When RbSb2 (#12) is calculated with DFT-HSE06 (remark: doubtful: it includes the strain energy of another functional's geometry), the heat of formation is -0.36 eV atom⁻¹.
We ran DFT-PBEsol on MgY2Cd4 (C2/m) and found that its heat of formation is -0.29 eV atom⁻¹.
When Mn2Zr2CGe2 (#139) is calculated with DFT-PBEsol, the heat of formation is -0.66 eV atom⁻¹.
When SrCaAuAsO6 (#8) is calculated with DFT (LDA) (remark: doubtful: it includes the strain energy of another functional's geometry), the heat of formation is -2.11 eV atom⁻¹.
We ran DFT-r2SCAN on Ag8P (#139) and found that its heat of formation is 0.09 eV atom⁻¹.
When an ultrathin sheet of In2Ga4Te3Se3 (#8) (1 ML) is calculated with rev-vdW-DF2, the heat of formation is -0.33 eV atom⁻¹.
We ran DFT-r2SCAN on Cs2MoOF5 (I4mm) and found that its heat of formation is -2.93 eV atom⁻¹.
When Mg2C (#164) is calculated with rev-vdW-DF2 (remark: doubtful: it includes the strain energy of another functional's geometry), the heat of formation is 0.49 eV atom⁻¹.
When Pb5Sn3S4Se4 (#25) is calculated with r2SCAN+rVV10, the heat of formation is -0.60 eV atom⁻¹.
We ran MACE-MPA-0 (machine-learned potential) on YTaN2O (Pnma) and found that its heat of formation is -2.00 eV atom⁻¹.
We ran DFT-PBEsol on ZrCu2Ga (P63/mmc) and found that its heat of formation is -0.37 eV atom⁻¹.
When VTiSi4 (#22) is calculated with DFT-HSE06 (remark: doubtful: it includes the strain energy of another functional's geometry), the heat of formation is -0.54 eV atom⁻¹.
When ScRhCuAl (F-43m) is calculated with DFT (LDA) (remark: doubtful: it includes the strain energy of another functional's geometry), the heat of formation is -0.68 eV atom⁻¹.
When U2Ru2Sn (P4/mbm) is calculated with DFT-r2SCAN, the heat of formation is -0.29 eV atom⁻¹.
We ran MACE-MPA-0 (machine-learned potential) on V3Ag2 (#139) (remark: doubtful: it relaxed to a cell whose proportions differ from the given one's by over 8%) and found that its heat of formation is 0.16 eV atom⁻¹.
When V2MoMn (#225) is calculated with DFT-r2SCAN, the heat of formation is -0.08 eV atom⁻¹.